* Al₆TlZr₆C₉Sb₂ (space group P3̄m1): r2SCAN+rVV10 ΔEf -0.6 eV per atom
* Sn₃O₂Br₂ (space group Cmcm): r2SCAN+rVV10 ΔEf -1.1 eV per atom
* Sn₃Hg₄PbLi₈Te₁₆ (space group Pm): r2SCAN+rVV10 ΔEf -0.5 eV per atom
* AuP₅O₁₃ (space group Cc): r2SCAN+rVV10 ΔEf -2.0 eV per atom
* Ba₁₆OTe₁₅ (space group R3m): r2SCAN+rVV10 ΔEf -2.1 eV per atom
* AlTcTi₂ (space group Pmma): PBEsol ΔEf -0.5 eV per atom
* Ti₂LiN₃ (space group Fddd): r2SCAN ΔEf -1.6 eV per atom
* Sc16SnSi15O56 (space group R-3c): r2SCAN ΔEf -3.3 eV per atom
* La₄Si₄O₁₃ (space group Pc): r2SCAN ΔEf -3.4 eV per atom
* Ir₄MgCa₃Ge₁₂ (space group Pm3̄n): r2SCAN ΔEf -0.4 eV per atom
* LiSc7Zn8 (space group Pm-3m): r2SCAN ΔEf -0.4 eV per atom
* Ir₂Os (space group Cmcm): r2SCAN ΔEf 0.0 eV per atom
* NaGdAg6V8O8F32 (space group P1): r2SCAN ΔEf -2.7 eV per atom
* Ta4MoS2 (space group I4/mmm): r2SCAN+rVV10 ΔEf -0.6 eV per atom
* Hf₄CsSi₆Te₂ (space group Cmmm): r2SCAN+rVV10 ΔEf -0.7 eV per atom
* Bi₄GeSe₇ (space group P3̄m1): r2SCAN+D4 ΔEf -0.4 eV per atom